formula & symmetry & system & theory & result \\
\hline
WVO4 & P21/c & +0.8% biaxial strain in the (010) plane & PET-OMat-S (machine-learned potential) & strain energy 1.196 meV atom⁻¹; average in-plane stress (tensile positive) 2.122 GPa \\
CsBa2Co2F9 & R3m & - & r2SCAN & magnetic moment per atom 0.00 Bohr magnetons per atom \\